At the harmonic transition-state theory on RPBE//rev-vdW-DF2 level, the reaction Rh(CH3CH(CH2)CH3)(CO)2* → Rh(CH3C(CH2)CH3)(CO)2* + H* on Al/Rh-terminated RhAl(110) (remark: the barrier may be too low, as DFT didn't follow the whole path) shows a log10 of the forward rate constant in s⁻¹ (200 °C) of 10.8, a log10 of the forward rate constant in s⁻¹ (300 °C) of 11.2, a log10 of the forward rate constant in s⁻¹ (400 °C) of 11.5 and a log10 of the backward rate constant in s⁻¹ (300 °C, per site at unit coverages) of 3.7. According to scalar-relativistic PBE0, a free pair of neutral hydrogen and phosphorus atoms (most stable electronic state found, E = 0 for the dissociated atoms) (remark: not checked against measurements) has an interaction energy (0.6 Å apart) of 34.99 eV, an interaction energy (0.7 Å apart) of 19.62 eV, an interaction energy (0.8 Å apart) of 10.12 eV, an interaction energy (0.9 Å apart) of 4.297 eV, an interaction energy (1 Å apart) of 0.775 eV and an interaction energy (1.1 Å apart) of -1.295 eV. According to r²SCAN+rVV10//rev-vdW-DF2, CH3OH on Al/Ir-terminated IrAl(110) (remark: the same calculation in rev-vdW-DF2 missed its lab check) has an adsorption energy (negative if bound) of -0.87 eV and a formation energy (against CH4(g), H2O(g) and H2(g)) of 0.41 eV. According to PBEsol ΔSCF on r²SCAN+rVV10 geometries, a C atom (in C2H5S; bonded to 3 H and C) of the adsorbed product of the step OH* + EtSH → SEt* + H2O on hydroxyl-covered wurtzite-type ZnO(0001) bearing 5.6 bridge-bonded OH groups per square nanometer (coverage = 0.92/nm2) (remark: its lab check passed, but had no case like this; the slab has an unscreened polarization field; the slab's own field lowers the top's lines by roughly 0.2 eV against the substrate's; the product may have lower forms) has a core-level C 1s binding energy (from the vacuum level of the adsorbate-free surface, calibrated to one measured line) of 288.77 eV. At the r²SCAN + T-matrix and Boltzmann transport level, a lithium substitutional (Li_Ge) in Ge (relaxed off-site Li, interstitial–vacancy-like configuration, defect charge -3, excluding scattering by free electrons and holes) (remark: this method missed its lab check on dopants that give free carriers; rough, as its electronic state depends on the k-points; rough, as an atom is too loosely held to be harmonic; sensitive to a small gap between the defect's levels) shows a threshold defect concentration (lowering the lattice thermal conductivity at 300 K by 10%) of 3.1e+18 cm⁻³ and a threshold defect concentration (lowering the lattice thermal conductivity at 300 K by 50%) of 4.6e+19 cm⁻³. According to HSE06-D3(BJ)//r²SCAN+rVV10, the reaction Sn(hfac)3* + F* → Sn vacancy + SnF(hfac)3(g) at a top Sn atom (originally bonded to 6 F) on (001) SnF4 surface (surface unit cell of 1.65 nm²) (remark: not checked against measurements; a state may be metastable; crowded by its periodic images) has a desorption energy of the etch product of 1.97 eV. At the ωB97X-D3(BJ) level, gaseous Mo(CO)5 (name: pentacarbonylmolybdenum) shows a Hirshfeld charge on the Mo atom of 0.30 e, a least positive Hirshfeld charge on one carbonyl ligand of -0.12 e and a most positive Hirshfeld charge on one carbonyl ligand of -0.04 e. According to r2SCAN meta-GGA, O interstitial defect in amorphous Ga2O3 (site that at defect charge 0 hosts a peroxo group, with two O–Ga bonds of 1.88 and 2.08 Å from one O and two of 1.88 and 2.01 Å from the other) (remark: a learned potential made the glass; not checked against measurements, and a related check on crystals missed; a single hole may be bound too weakly; one site in one model; a lower form of another sort isn't counted) has a transition level below conduction band (0/-1) of 1.40 eV, a transition level below conduction band (-1/-2) of 2.01 eV, a transition level above valence band (0/-1) of 1.11 eV and a transition level above valence band (-1/-2) of 0.51 eV. According to r²SCAN+rVV10, the etch step NF3(g) → F (on 2 Cu) + NF2 (on 3 Cu) (NF3 breaking its N-F bond) on pristine Cu(100) surface (surface unit cell of 1.01 nm²) (remark: not checked against measurements) has an activation barrier (from the adsorbed state) of 0.15 eV, a transition-state energy (relative to the separated reactants) of -0.13 eV, a reverse barrier of 2.50 eV and an overall barrier (largest rise from any state to a later one) of 0.15 eV. At the PBE0-D3(BJ)//ωB97X-D3(BJ) level, the gas-phase dissociative ionization e⁻ + EtSH → CH3CH2S⁺ (rearranged) + H + 2 e⁻ (parent molecule: ethanethiol) (remark: not checked against measurements) shows a thermochemical threshold energy at 0 K of 10.76 eV. At the DFT (PBEsol) level, wurtzite Al0.75Sc0.25N alloyed with La at 16.7% of the cation sites ((0001) film, equibiaxial strain -2%, one SQS realization (Al28Sc12La8N48), single polarization domain) (remark: not checked against measurements) shows an elastic constant C11 of 209 GPa, an elastic constant C12 of 132 GPa, an elastic constant C13 of 116 GPa, an elastic constant C33 of 232 GPa and an elastic constant C44 of 50 GPa. At the LAK on r²SCAN geometries level, an O atom (bonded to 1 In and 2 Zn; 3.98 Å from the defect) at interstitial H (charge -1; as H on metal; nearest metals Zn at 1.6 Å, In at 2.0 Å, In at 3.3 Å, Ga at 3.4 Å and In at 3.6 Å) in amorphous mixed oxide of indium, gallium and zinc in the atomic proportions 2:2:1 (remark: such values missed their lab check; a learned potential made the glass; usually not the lowest form at this charge; includes a lasting rearrangement of the glass) shows a quadrupole coupling C_Q of ¹⁷O of 4.46 MHz. At the scalar-relativistic PBE0 level, a free pair of neutral nitrogen and tantalum atoms (most stable electronic state found, E = 0 for the dissociated atoms) (remark: not checked against measurements; lacks spin-orbit coupling, which matters here) shows an interaction energy (1.4 Å apart) of -3.077 eV and an interaction energy (1.5 Å apart) of -5.355 eV. At the PBEsol ΔSCF on HSE06 geometries level, an O atom (bonded to 1 Si at 1.64 Å and 1 Al at 1.68 Å with an angle of 129°; 3.5 Å from the defect's centre; 0.7 Å into the amorphous SiO2 from the interface) at interstitial H (charge +1; 1.5 Å into the amorphous SiO2 from the interface) in a stack of non-crystalline Al2O3 layer over a non-crystalline SiO2 underlayer (remark: atoms' shifts narrowly missed their lab check; one small model of the interface; includes a wider rearrangement of the stack) shows a final-state (screening) part of the O 1s shift (relative to the same atom without the defect) of -0.03 eV. At the ωB97M-V//ωB97X-D3(BJ) level, the gas-phase reaction Ru(cyclo[CHCHCHCHN])(EtCp) + Si(OH)(OSiH3)3 → Ru(EtCp)(OH) + Si(OSiH3)3(cyclo[NCHCHCHCH]) (second reactant: a molecular model of a lone silanol; surface modeled: silica) (remark: not checked against measurements) shows a reaction enthalpy at 298 K of 220.4 kJ/mol, a Gibbs energy of reaction at 100 °C and 1 bar of 214.3 kJ/mol, a Gibbs energy of reaction at 200 °C and 1 bar of 213.3 kJ/mol, a Gibbs energy of reaction at 300 °C and 1 bar of 212.4 kJ/mol and a Gibbs energy of reaction at 400 °C and 1 bar of 211.6 kJ/mol. According to PBEsol on HSE06 geometries, the indium–vacancy pair (In_Si–V_Si) in Si (charge -2, spin 1/2, about C2h symmetry, nucleus: Si with 4 Si at 2.35 to 2.36 Å, 3.92 Å from the atom with the most spin, mean of 4 alike) has a net spin on the atom (in its Voronoi cell) of 0.012 electrons.